With DFT (LDA), we obtain for ZrTiS2Se2 (space group Pm) a theoretical band-gap energy of 0.00 eV.